Calculations on Co<sub>2</sub>GeO<sub>3</sub> in P-1, #2 with HSE yield a computed VBM–CBM gap of 2.63 eV.
Calculations on VFe<sub>2</sub>Ni<sub>5</sub> in Fmm2, #42 with r²SCAN yield a mean V Bader volume of 9.5 Å3, a mean Fe Bader volume of 10.7 Å3 and a mean Ni Bader volume of 11.7 Å3.
Calculations on LaPd<sub>2</sub>SiP in I4mm, #107 with r²SCAN yield an orbital-resolved DOS at E<sub>F</sub> for La 5d (eV⁻¹ per La atom) of 0.45, an orbital-resolved DOS at E<sub>F</sub> for La 4f (eV⁻¹ per La atom) of 0.083, an orbital-resolved DOS at E<sub>F</sub> for Pd 4d (eV⁻¹ per Pd atom) of 0.27, an orbital-resolved DOS at E<sub>F</sub> for Si 3p (eV⁻¹ per Si atom) of 0.42 and an orbital-resolved DOS at E<sub>F</sub> for P 3p (eV⁻¹ per P atom) of 0.18.
With r2SCAN+rVV10, we obtain for C<sub>10</sub>H<sub>32</sub>CuN<sub>2</sub>O<sub>14</sub>P<sub>4</sub> in P-1, #2 a computed smallest direct band-gap energy E<sub>g</sub>,dir of 2.16 eV.
With r2SCAN+rVV10 shifted to the HSE06 gap, we obtain for IrWSe4 in Cm a static refractive index n(0) of 3.53, a high-frequency dielectric constant of 12.4, a real refractive index (589 nm) of 3.86, an optical anisotropy Δn in the long-wavelength limit of 0.800, a Δn at 589 nm of 1.007 and a direct absorption onset at α = 1 μm⁻¹ of 1.31 eV.
With r2SCAN+rVV10 shifted to the HSE06 gap, we obtain for Ca2ZnSb2 in Cmc21 a static refractive index n(0) of 3.32, a high-frequency dielectric constant of 11.0, a real refractive index (589 nm) of 4.08, an optical anisotropy Δn in the long-wavelength limit of 0.096, a Δn at 589 nm of 0.268 and a direct absorption onset at α = 1 μm⁻¹ of 1.06 eV.
Calculations on Fr2TlRhF6 in Fm-3m with r2SCAN shifted to the HSE06 gap yield a static refractive index n(0) of 1.72, a high-frequency dielectric constant of 2.97, a real refractive index (589 nm) of 1.75, a V<sub>d</sub> of 38, a direct absorption onset at α = 1 μm⁻¹ of 4.41 eV and a computed E<sub>onset</sub> − E<sub>g</sub> of 0.09 eV.
With r2SCAN+rVV10, we obtain for Cs<sub>2</sub>CuCrSe<sub>4</sub> in Fddd, #70 a minimum Cr–Se interatomic distance of 2.28 Å, a minimum Cu–Se interatomic distance of 2.39 Å and a minimum Cs–Se interatomic distance of 3.58 Å.